First-principles data

ordered W0.5Mo0.5N (Pnnm), (001)-plane biaxial strain: +1.6%, cell clamped out of plane / DFT (PBE) / density of states within about 0.2 eV of the Fermi energy: 0.474 states/eV per atom / average in-plane normal stress (+ tensile, − compressive): 13.32 GPa
L12 TaIr3 (Pm-3m), +0.75% (001) biaxial strain / DFT (PBEsol) / density of states within about 0.2 eV of the Fermi energy: 0.367 states/eV per atom / average vF: 6.068 10⁵ m/s / E_strain: 2.976 meV atom⁻¹ / average in-plane normal stress (+ tensile, − compressive): 4.413 GPa
CoIr2Si6 (P-3m1), -2% uniaxial strain along [1-100] / vdW-DF / density of states within about 0.2 eV of the Fermi energy: 0.333 states/eV per atom
ordered PbGe0.5Sn0.5 (R3m) / DFT (PBEsol) / density of states within about 0.2 eV of the Fermi energy: 0.205 states/eV per atom / average vF: 6.794 10⁵ m/s
Cu4PtNi2Al (R-3m), at 12 GPa / vdW-DF-cx / density of states within about 0.2 eV of the Fermi energy: 0.481 states/eV per atom
cubic Rb3Bi, uniaxially strained by +1.6% along [110] / RPBE / density of states within about 0.2 eV of the Fermi energy: 0.049 states/eV per atom / E_strain: 0.492 meV atom⁻¹ / stress along the uniaxial loading direction (positive for tension): 0.173 GPa
WSi (Cmmm), in the TiSi lattice / r2SCAN meta-GGA / density of states within about 0.2 eV of the Fermi energy: 0.700 states/eV per atom / average vF: 7.082 10⁵ m/s
GaNbCGe (R3m) / DFT (PBE) / density of states within about 0.2 eV of the Fermi energy: 0.434 states/eV per atom / average vF: 6.052 10⁵ m/s
VWCN (R3m) / RPBE / density of states within about 0.2 eV of the Fermi energy: 0.452 states/eV per atom / average vF: 4.435 10⁵ m/s
BeNi (Pm-3m), -1.6% biaxial strain in the (001) plane / LAK / density of states within about 0.2 eV of the Fermi energy: 0.369 states/eV per atom / average vF: 5.260 10⁵ m/s / average in-plane normal stress (+ tensile, − compressive): -2.855 GPa
TiNbMo2N4 (Cm), at a pressure of 4.5 GPa / r2SCAN meta-GGA / density of states within about 0.2 eV of the Fermi energy: 0.411 states/eV per atom
InBNAs (P3m1) / r2SCAN+rVV10 (remark: doubtful) / density of states within about 0.2 eV of the Fermi energy: 0.295 states/eV per atom / average vF: 8.307 10⁵ m/s